DD-r2SCAN gives Os replacing Si (Os_Si) in 4H-CSi (at the k site of Si, total magnetic moment 2 μ_B for q = +2 and 1 μ_B for q = +1) a ΔQ (+2/+1) of 0.53 amu^½ Å and a peak atomic displacement for the +2/+1 charge-state pair of 0.04 Å.
RPBE gives Ni-site Os impurity at the edge dislocation (b = 1/2⟨110⟩) in Ni (Fm-3m, No. 225) (b = 1/2⟨110⟩, ξ ∥ ⟨112⟩, (111) glide plane, defect repeated periodically every 8.7 Å along the line) a dNN(Os) in the bulk of 2.53 Å, a Lowdin charge of Os, bulk of -0.16 e and a Hirshfeld moment on the Os atom in the bulk crystal of 0.44 μB.
HSE gives the O–H complex (O_N–H_i) in GaN (lowest-energy configuration for each charge state) (remark: the pair may not be bound; not checked against measurements) a lowest principal value of the defect elastic dipole, q = +2, Fermi energy at the valence-band maximum (expansion positive) of 3.7 eV, an intermediate principal value of the elastic dipole tensor (positive = expansive) for charge state +2, Fermi level at the VBM of 6.3 eV and a highest elastic dipole principal value for the defect with charge +2, Fermi level at the top of the valence band (expansion positive) of 10.5 eV.
PBE0-D3(BJ) on r2SCAN+rVV10 geometries predicts that the reaction Hf-N + H2O → Hf-OH + H-N of one molecule with one Hf-N bond in non-crystalline Hf2Si2O5N2 (at one 2.08 Å bond picked for a low transition state and for a low product, with the attacked Hf bonded to 3 N and 2 O, and the leaving N to 1 Si and 2 Hf at angles of 97° and 117° to the bond) (remark: the same calculation in r2SCAN+rVV10 missed its lab check on reaction energies; a learned potential made the glass; other bonds change too; the search is unsure in glasses with a metal; the attacked bond doesn't fully break) has an overall reaction energy from the free gas molecule and guest-free glass to the product (negative if downhill) of -1.62 eV.
rev-vdW-DF2//r2SCAN+rVV10 gives the reaction [C5H7O2]* + Ru(EtCp)2 → EtCp* + [C5H7O2]Ru(EtCp)* (Ru(EtCp)2 = bis(ethylcyclopentadienyl)ruthenium) at a full inhibitor layer of acetylacetone (enol) (bound by Hacac + OH* → C5H7O2* + H2O; 3.3 per nm²), less one molecule per cell, on amorphous HfO2 with 6.7 OH per nm² (1.19 nm² cell) (remark: not checked against measurements; crowded by its periodic images; from a constrained structure, not a true saddle; one patch of a glass that a learned potential made) an activation energy Ea referenced to the adsorbed state of 5.05 eV.
RPBE + defect scattering theory predicts that antisite Ni on the Si sublattice (Ni_Si) in Ni3Si (Pm-3m, No. 221) (remark: not checked against measurements; it's magnetic in only some functionals) has a dilute-limit defect resistivity per at.% of 73.2 μΩ cm per at.%.
r²SCAN predicts that an In atom (bonded to 5 O and 1 H; to 6 O without the defect; 2.28 Å from the defect) at an O vacancy holding two H (charge +2; as one H on metal and a hydroxyl; the missing O was bonded to 3 In; nearest metals In at 2.1 Å, In at 2.1 Å, In at 2.3 Å, In at 3.4 Å and In at 3.6 Å) in amorphous In-Zn-O with In:Zn = 5:1 (remark: such values missed their lab check, which had only other elements; a learned potential made the glass; includes a lasting rearrangement of the glass; the sign means little, as η is near 1) has a quadrupole coupling constant C_Q of ¹¹⁵In of 156 MHz and an asymmetry parameter of the nuclear quadrupole interaction of 0.94.
optB88-vdW//rev-vdW-DF2 predicts that the reaction Al(CH3)(Cp)* → Al(Cp)* + CH3* on Al/Rh-terminated RhAl(110) (remark: the same calculation in rev-vdW-DF2 missed its lab check) has a reaction barrier measured from the adsorbed reactant of 0.99 eV.
r2SCAN+rVV10 predicts that Mg/Sn co-substituted wurtzite AlN with cation-site fractions of 16.7% Mg and 16.7% Sn (zero stress, one Al32Mg8Sn8N48 special quasirandom structure (SQS)) (remark: this method missed its lab check) has an ordinary component of the high-frequency dielectric tensor, E ⊥ c of 4.71 and an εzz^∞ (z ∥ c) of 4.94.
harmonic transition-state theory on rev-vdW-DF2 gives the surface reaction Mo(CH3)Cl3_ads → MoCl3_ads + CH3_ads over Mo(110) (remark: this method missed its lab check on barriers; a bond is so stretched that an adsorbate may be little more than its pieces; further bonds break past the saddle) a log10 k_fwd (s⁻¹) at 200 °C of 11.0, a log10 k_fwd (s⁻¹) at 300 °C of 11.4 and a log10 k_fwd (s⁻¹) at 400 °C of 11.8.
PBE0-D3(BJ)//ωB97X-D3(BJ) gives the gas-phase dissociative electron attachment e⁻ + StBu → tBu⁻ + S (parent molecule: tert-butanethiyl radical) (remark: not checked against measurements) a 0 K thermochemical threshold energy of 3.13 eV.
transition-state theory on rev-vdW-DF2//r2SCAN+rVV10 gives the reaction Ru(tmm)(CO)3 → Ru(tmm)(CO)2* + CO* (Ru(tmm)(CO)3 = tricarbonyl(trimethylenemethane)ruthenium) at a full inhibitor layer of trichloro(propyl)silane (bound by Si(nPr)Cl3 → SiC3H7Cl2* + Cl*; 2.0 per nm²), less one molecule per cell, on bare Cu(111) (1.48 nm² cell, gas at 10 Pa) (remark: not checked against measurements; a higher saddle may lie on the way; the inhibitors move aside, over an unknown barrier; with estimated vibrations) an Arrhenius activation energy for reaction from the adsorbed state (250 °C) of 0.47 eV, a log10 of the first-order rate constant for reaction of the adsorbed species, in s⁻¹, at 250 °C of 8.5, a log10(k_−1/s⁻¹) for the reverse step at 250 °C of 5.6 and a log10 of the one-way (forward) rate per site in s⁻¹ at 250 °C, with no reverse reaction of 0.9.
r2SCAN+rVV10 predicts that an O atom (bonded to C, and to Ir of the surface; accepting an H bond from O) of intact adsorbed hexafluoroacetylacetone (enol) on bare Ir(111) (coverage 0.98 per nm²) has a bonded O–C distance of 1.39 Å, a distance from adsorbate O to the bonded surface Ir atom of 2.04 Å, a H···A distance as acceptor A in O–H···A of 1.66 Å and a z coordinate relative to the highest non-hydrogen atom of the slab without adsorbate of 2.0 Å.
HSE gives an O vacancy with added 2 F near the interface of SiO2 on the polar faces of GaN (a-SiO2/GaN(0001) Ga-face, interface 1, 0.7 Å into the a-SiO2) (remark: one site in one model; not checked against measurements) a binding energy (positive if bound) relative to 2 separate atoms of interstitial F 4.2 Å into the amorphous SiO2 (Fermi level at the VBM of GaN) of 2.57 eV, a binding energy (positive if bound) relative to 2 separate atoms of interstitial F 4.2 Å into the amorphous SiO2 (Fermi level at mid-gap of GaN) of 5.32 eV and a binding energy (positive if bound) relative to 2 separate atoms of interstitial F 4.2 Å into the amorphous SiO2 (Fermi level at the CBM of GaN) of 2.42 eV.
rev-vdW-DF2//r2SCAN+rVV10 gives the reaction nPrCOOH → C4H7O* + O* + H* (in which further bonds part too; nPrCOOH = butanoic acid) on clean tungsten (110) surface (1.13 nm² supercell) (remark: not checked against measurements; other bonds change too) a reaction energy from the separated reactants to the adsorbed products, with the surface annealed of -4.59 eV.
PBE0-D3(BJ) gives gaseous CH3CCCCH a nearest-neighbour C–H distance of 1.060 Å, a d_max(C-H) of 1.09 Å, a minimum C–C bond length of 1.210 Å and a d_max(C-C) of 1.45 Å.
r²SCAN predicts that an O atom (bonded to 1 Ga and 2 Zn; 3.40 Å from the defect) at an O vacancy holding one H (charge -1; as H on metal; the missing O was bonded to 1 In and 2 Ga; nearest metals Ga at 1.6 Å, Ga at 1.8 Å, In at 2.3 Å, Zn at 3.2 Å and Zn at 3.2 Å) in low-density a-InGaZnO4 (ρ = 4.75 g/cm³) (remark: such values missed their lab check; a learned potential made the glass; metals trap two of the electrons, and in HSE06 such forms are almost never as stable as charge +1) has a C_Q(¹⁷O) of 5.08 MHz and an asymmetry parameter of the nuclear quadrupole interaction of 0.09.
r²SCAN predicts that the N-doped Σ5 (001) twist grain boundary of fcc Rh (solute in interstitial positions, 2.77 per nm² of boundary area) has a nearest-neighbour N–Rh spacing (minimum) of 1.93 Å, a Q_Bader of solute N of -0.87 e and a change in grain boundary normal expansion with respect to the clean boundary of 0.16 Å.
r²SCAN gives an O atom (bonded to 1 In, 1 Ga and 1 Zn; 3.13 Å from the defect) at interstitial H (charge -1; as a hydroxyl; nearest metals Zn at 2.5 Å, Ga at 2.8 Å, In at 2.8 Å, In at 3.0 Å and In at 3.0 Å) in amorphous In-Ga-Zn oxide (In:Ga:Zn = 2:1:1) (remark: such values missed their lab check; a learned potential made the glass; it may ionize in a larger cell; metals trap two of the electrons, and in HSE06 such forms are almost never as stable as charge +1) a C_Q(¹⁷O) of 3.98 MHz and an asymmetry parameter of the nuclear quadrupole interaction of 0.72.
GGA-PBEsol predicts that wurtzite AlN with Y on 8.33% of the cation sites ((0001) film at +3% biaxial strain, one quasi-random Al44Y4N48 cell) (remark: the same calculation in r2SCAN+rVV10 missed its lab check) has a piezoelectric coupling coefficient kt^2 of 20.2 %.
optB88-vdW//rev-vdW-DF2 gives cyclo[C(CH2CH3)CH2CH2CH2CH] adsorbed on Al-terminated RuAl(100) (remark: the same calculation in rev-vdW-DF2 missed its lab check on binding energies) a harmonic free energy of adsorption at 10 Pa and 200 °C of 0.23 eV, a harmonic free energy of adsorption at 10 Pa and 300 °C of 0.52 eV and a harmonic free energy of adsorption at 10 Pa and 400 °C of 0.80 eV.
binary-encounter-Bethe (BEB) theory on Hartree-Fock orbitals with an ωB97M-V threshold gives gaseous HOI (name: hypoiodous acid) (remark: not checked against measurements) a peak electron-impact TICS of 6.73 Å² and an electron energy at which the ionization cross section peaks of 66 eV.
transition-state theory on r2SCAN+rVV10 gives the reaction O-H* + SnCl4 → O-SnCl3* + HCl on a-Si2N2O (NH2: 1.7 nm⁻², OH: 3.4 nm⁻², NH: 3.4 nm⁻²) (supercell area 1.18 nm², p_gas = 10 Pa) (remark: this method missed its lab check on sticking probabilities; its edge-sharing tetrahedra may be unusually reactive; one patch of a glass that a learned potential made; the slab has a lower form; with estimated vibrations) a log10(net TOF / s⁻¹) at 150 °C, without competing reactions of 2.1, a log10(net TOF / s⁻¹) at 250 °C, without competing reactions of 2.1, a log10(net TOF / s⁻¹) at 350 °C, without competing reactions of 1.4 and a log10(net TOF / s⁻¹) at 450 °C, without competing reactions of 1.0.
r²SCAN gives C replacing O (C_O) in bixbyite In2O3 (charge +2, C1 symmetry, local vibrational mode: the highest of 3, mainly a stretch of O-C) a fractional contribution of the defect's carbon atom to the kinetic energy of the mode of 0.63, a mode kinetic energy fraction on O at 1.27 Å from the defect's C of 0.36 and a vibration angle of the defect's C atom from a ⟨110⟩ direction of 19 °.
scalar-relativistic Hartree-Fock gives the isolated neutral Ar–Cu diatomic system (collision: head-on, energy: CM frame, electronic state: lowest found) (remark: not checked against measurements) a closest-approach distance at 1000 eV of 0.501 Å and a closest-approach distance at 3000 eV of 0.3332 Å.
ωB97M(2)//PBE0-D3(BJ) predicts that the gas-phase reaction Rh(allyl)(chd) + H2 → RhH(chd) + propene (chd: 1,3-cyclohexadiene) (remark: not checked against measurements) has a molar enthalpy of reaction, Δ_rH_m, at 298 K of 133.7 kJ mol⁻¹.
transition-state theory on r2SCAN+rVV10 predicts that the reaction B-N + NH3 → B-NH2 + H-N of one molecule with one B-N bond in a-BN with sp² hybridization (for one 1.48 Å B–N bond chosen for its low-energy transition state, attacked B coordinated by 3 N, leaving N by 3 B, B–N–B angles 102° and 143° to that bond) (remark: not checked against measurements; the glass is a bond-switching model; may be several orders of magnitude too high; the highest of 2 saddles; rough, as the saddle's unstable mode wasn't resolved; no tunnelling or back reaction) has a log10(k/s⁻¹) at 25 °C, with the molecule already next to the bond of 9.7 and a log10 of the number of reactions per bond per second at 25 °C when equilibrated with the gas at 1 bar of 9.7.
BEEF-vdW on rescaled rev-vdW-DF2 geometries predicts that Al in place of one Sc atom 0.2 Å below the Al/Sc-terminated Al3Sc(111) surface (remark: the same calculation in rev-vdW-DF2 missed its lab check on pure metals) has a substitution energy E_sub (Al on the Sc site, elemental solid reference states) of 1.75 eV and an energy of the impurity at this site relative to the same kind of site 4.9 Å deep (negative means more stable here) of -0.84 eV.
transition-state theory on optB88-vdW//r2SCAN+rVV10 gives RuO4 adsorbed on a full inhibitor layer of trimethoxy(propyl)silane (bound by Si(nPr)(OMe)3 + H* → SiC5H13O2* + CH4O; 2.8 per nm²), less one molecule per cell, on amorphous SiO2 surface with an OH density of 4.1 nm⁻² (supercell area 1.45 nm², p_gas = 10 Pa) (remark: not checked against measurements; one patch of a glass that a learned potential made; the slab has a lower form; with estimated vibrations) a base-10 logarithm of the equilibrium fractional coverage of the intact adsorbate at 250 °C, without reactions of -4.8.
PBEsol on HSE06 geometries predicts that an O monovacancy (V_O) in rutile (O2Ti) (charge +1, spin 1/2, about Cs symmetry, nucleus: Ti with 6 O at 1.87 to 2.02 Å, 2.82 Å from the atom with the most spin) (remark: not checked against measurements; the defect's images may have set the spin's place; its structure isn't quite that of the measured centre) has a ⁴⁷Ti quadrupolar coupling constant of 26.1 MHz.
ωB97M-V//ωB97X-D3(BJ) (ωB97X-V for some structures) predicts that NiCl2 + Si2H6 → Ni(SiH3)Cl + SiH3Cl (silylation, gas phase) (remark: not checked against measurements) has a TS enthalpy relative to isolated reactants (triplet surface, T = 298 K) of 47.2 kJ mol⁻¹.
r2SCAN+rVV10 + transition-state theory with a kT/h prefactor gives Si dangling bond with mixed Ge/O/Si backbonding near the interface of a HfO2/SiO2 stack on Si0.75Ge0.25(001) pseudomorphic to Si (0.6 Å into the Si0.75Ge0.25 from interface 1, the upper (001) face of Si0.75Ge0.25 against SiO2, total charge 0, reaction: Si• + H2S → Si-SH + H) (remark: one path at one site in one model; the released atom ends up bonded, not free; more than one step, with one saddle converged; not checked against measurements) a log10(k_forward [s⁻¹]), ZPE included, at 125 °C of 8.8, a log10(k_forward [s⁻¹]), ZPE included, at 400 °C of 10.7, a log10 k_−1 (k_−1 in s⁻¹, reverse step, ZPE-corrected) at 125 °C of 7.9 and a log10 k_−1 (k_−1 in s⁻¹, reverse step, ZPE-corrected) at 400 °C of 10.2.